Computed values

Crystal  Space group  System  Theory  Remark  Result
second intermediate along the reaction coordinate for Si–O cleavage by HF₂⁻ in water (SiO₂ modeled as a Si(OSiH₃)F₂-OSiH₃ cluster)  -  4 further explicit waters, etchant at 1 mol/L, associative path; at this point: adduct  B3LYP-D4/C-PCM  -  internuclear distance of the scissile Si–O bond to the leaving group 1.805 Å
baddeleyite-type HfO₂  -  Ta-Lu pair (Ta(Hf)–Lu(Hf)), charge +1, spin 1/2, about C1 symmetry, nucleus: O with 3 Hf at 2.03 to 2.16 Å, 2.74 Å from the atom with the most spin  PBEsol on HSE06 geometries  -  Fermi contact hyperfine coupling a_iso of ¹⁷O -5.91 MHz; uniaxial hyperfine constant b of the oxygen-17 nucleus (A∥ = a + 2b) -13.4 MHz; eQV_zz/h at the ¹⁷O nucleus -1.29 MHz; ∫(ρ↑ − ρ↓) dV over the atom's Voronoi cell 0.086 electrons
gaseous Al(CH3)Br2  -  10 Pa in a N₂ background of 100 Pa  unimolecular rate theory on CCSD(T)//PBE0-D3(BJ)  the same calculation in ωB97M-V missed its lab check on main-group rates  log10(k_max / s⁻¹) for total one-step unimolecular decomposition at 100 °C, with k_max an upper bound -30.2; log10(k_max / s⁻¹) for total one-step unimolecular decomposition at 200 °C, with k_max an upper bound -20.2
aqueous cleavage of the Si-O bond of Si-OH at a corner of the cage Si4O6, whose other corners bear H (a cluster model of SiO2) by acid hydrolysis with H3O⁺  -  with 3 extra explicit water molecules and 1 M etchant, via an associative route  r2SCAN-D4/SMD//B3LYP-D4  this method missed its lab check; the change with temperature is unreliable; probably too high, as the hydronium must stay beside the bond  log10 of the pseudo-first-order Eyring rate constant per bond in s⁻¹ at 80 °C and 1 mol/L etchant 1.4; log10 of the pseudo-first-order Eyring rate constant per bond in s⁻¹ at 160 °C and 1 mol/L etchant 1.6
pristine Pt(111)  -  surface Pt atom (bonded to 9 Pt, and to Zn of the adsorbate; level with the adsorbate-free surface's top heavy atom; one of 3 alike) beside the adsorbed product of the step ZnEt* → Zn* + Et* (earlier: ZnEt2 dissociates at its bond to Et), at a coverage of 0.94/nm²  r2SCAN on r2SCAN+rVV10 geometries  the program warned about the relaxation's electronic state; the product may have lower forms  ground-state partial charge on Pt from Bader analysis -0.18 e; Bader atomic charge q(Pt) in the core-hole final state, hole charge counted -0.10 e; peak-to-peak variation of the initial-state platinum 4f7/2 shift among like atoms 0.06 eV
zinc-blende GaAs  F4̄3m  vacancy-Sn pair (Vac(As)–Sn(Ga)), charge +1, spin 1/2, about Cs symmetry, nucleus: Sn with 3 As at 2.71 to 2.73 Å, part of the defect, 3.32 Å from the atom with the most spin  r2SCAN on HSE06 geometries  this charge is never the stable one  ∫(ρ↑ − ρ↓) dV over the atom's Voronoi cell 0.082 electrons
beta-Ga₂O₃  C2/m  Rh replacing Ga, charge +2, spin 1, on the Ga site with 6 O at a mean 2.00 Å, about Cs symmetry, nucleus: Ga with 6 O at 1.91 to 2.10 Å, 3.12 Å from the atom with the most spin, mean of 2 alike  HSE06  the isotropic part lacks core polarization  Fermi contact term for ⁶⁹Ga -11.5 MHz; anisotropic part (A∥ − a_iso)/2 of the ⁶⁹Ga hyperfine interaction 0.34 MHz
aqueous conversion of [Co(C2H7NO)2(H2O)2]³⁺ (octahedral, singlet, ligand bound by 2 alcohol OH and 2 amine N, protonated at coordinated alcohol O ×2) to [Co(C2H7NO)2(H2O)4]³⁺ (octahedral, singlet, ligand bound by 2 amine N, protonated at alcohol O ×2)  -  balanced by liquid water; ligand, in any protonation state: ethanolamine  ωB97M-V/SMD//B3LYP-D4 with 12 explicit outer waters and a learned potential's vibrations  not checked against measurements; unsure by about 10 kJ/mol  standard Gibbs energy change at 25 °C 54.0 kJ mol⁻¹
Si₀.₅Ge₀.₅(100) with Si–OH and Ge–H on each dimer, the two orientations alternating along the row  -  recoil ejection of Si(OH) from the surface, single 7.605 eV recoil event, entire Si(OH) fragment knocked perpendicularly away from the surface, initially held by 3 Si–Ge bonds with its Si atom 2.10 Å lower than the highest atom, lateral cell area 1.22 nm², 0 K  r2SCAN molecular dynamics  -  vertical displacement of Si(OH) at 10.3 fs 0.57 Å; vertical displacement of Si(OH) at 19.3 fs 1.01 Å; vertical displacement of Si(OH) at 32.8 fs 1.54 Å; vertical displacement of Si(OH) at 47.8 fs 2.03 Å; vertical displacement of Si(OH) at 64.3 fs 2.52 Å; vertical displacement of Si(OH) at 83.8 fs 3.02 Å
amorphous indium gallium zinc oxide with an atomic ratio of In:Ga:Zn = 2:1:3  -  O atom (of a hydroxyl; neighbours Ga at 1.87 Å (which has 4 O), In at 2.17 Å (5 O); H at 0.996 Å; 1.0 Å from the defect) at an O vacancy holding two H (charge +2; as one H on metal and a hydroxyl; the missing O was bonded to 1 Ga and 3 Zn; nearest metals Zn at 1.9 Å, Zn at 2.0 Å, Zn at 2.3 Å, Ga at 3.1 Å and Zn at 3.4 Å)  HSE06 ΔSCF on r2SCAN geometries  a learned potential made the glass; without the cell's charged background, about 0.2 eV higher per unit of positive charge  XPS chemical shift ΔEb of the O 1s level relative to its mean in the defect-free film 1.80 eV
a single Mo adatom on two layers of pseudomorphic Pd on W(110)  -  -  PBEsol  not checked against measurements; a lower site may have been missed; the adatom is metastable, as it's lower once it enters or rearranges the surface; it may sink or react before it hops; probably depends on the cell's size; the added element's arrangement is assumed  Ed (hopping, easiest direction) 0.538 eV
amorphous Ga-Zn mixed oxide with a molar Ga-to-Zn ratio of 1:5  -  Zn atom (with a share of the trapped electrons; neighbours O at 1.96, 2.05 and 2.19 Å; nearest metal Zn at 2.64 Å; 1.65 Å from the defect) at an O vacancy (charge 0; the missing O was bonded to 4 Zn; nearest metals Zn at 1.6 Å, Zn at 1.7 Å, Zn at 1.7 Å, Zn at 2.0 Å and Zn at 3.1 Å)  r2SCAN ΔSCF  not checked against measurements; a learned potential made the glass  XPS chemical shift ΔEb of the Zn 2p level relative to its mean in the defect-free film 0.74 eV
the aqueous cleavage of the Si-Si bond of Si(OH)-Si across the dimer of a nine-atom cage cut from Si(100) and capped with H (a cluster model of silicon) by F⁻  -  3 further explicit waters, etchant at 1 mol/L, associative path  r2SCAN-D4/SMD//B3LYP-D4  this method missed its lab check  ΔG‡(25 °C, largest rise from reactants or any earlier minimum) 37.2 kJ mol⁻¹; log10 of the pseudo-first-order Eyring rate constant per bond in s⁻¹ at 25 °C and 1 mol/L etchant 6.3
CH₄* → CH₃* + H* on Al/Ru-terminated RuAl(110)  -  -  r2SCAN+rVV10//rev-vdW-DF2  not checked against measurements; the slab's lower magnetic state isn't used  ΔE of reaction with adsorbates at infinite separation -0.37 eV
AlN (wurtzite), Mg content 16.7% and Ti content 16.7% of cation sites  -  (0001) epitaxial film, +1% biaxial strain, alloy modeled by one Al₃₂Mg₈Ti₈N₄₈ SQS, polarization reversal of 48 formula units along the lowest path found without constraints  r2SCAN  not checked against measurements  polarization reversal barrier 62.4 meV per formula unit
Gd,F-codoped polar orthorhombic HfO₂ (Pca2₁) with Gd on 12.5% of cation sites and F on 6.25% of anion sites  -  zero pressure, one Hf₂₈Gd₄O₆₀F₄ SQS  r2SCAN+rVV10  -  mean static relative permittivity at constant strain 20.6; long-axis (a) static dielectric constant, strain-clamped 18.5; clamped static relative permittivity along b 21.5; clamped static relative permittivity along the polar axis c 21.7